{"formula": "nitrogen on the oxygen site near the interface of a-Al2O3 on a-InGaZnO4", "case": "2.6 Å into the amorphous Al2O3 from interface 2, at a site bonded to 2 Al", "xc": "HISS", "remark": "one site in one model; shallow levels aren't counted; includes a wider rearrangement of the stack; a more oxidized form may be more stable; a charge that is stable in HSE06 wasn't tried in r2SCAN; its depth differs with its charge", "energetically favored charge state with the Fermi level at the top of the valence band of amorphous InGaZnO4 [e]": 5, "stable charge state with the Fermi level at the conduction band minimum of a-InGaZnO4 [e]": -1}
{"formula": "an O vacancy with added NH near the interface of amorphous SiO2 on amorphous InGaZnO4", "case": "2.2 Å into the amorphous InGaZnO4 from interface 1", "xc": "hybrid DFT (HSE06)", "remark": "one site in one model; shallow levels aren't counted; the passivant doesn't stay bonded at the defect; a nearby site is lower; a lower state of another sort isn't counted; includes a wider rearrangement of the stack; a more oxidized form may be more stable", "energetically favored charge state with the Fermi level at the top of the valence band of amorphous InGaZnO4 [e]": 6, "stable charge state with the Fermi level at the conduction band minimum of a-InGaZnO4 [e]": 0.00}
{"formula": "oxygen vacancy with 2 adjacent Hf replaced by 2 La near the interface between amorphous HfO2 and amorphous InGaZnO4", "case": "5.7 Å into the amorphous HfO2 from interface 1", "xc": "HISS", "remark": "one site in one model; shallow levels aren't counted", "energetically favored charge state with the Fermi level at the top of the valence band of amorphous InGaZnO4 [e]": 2, "stable charge state with the Fermi level at the conduction band minimum of a-InGaZnO4 [e]": 0.00}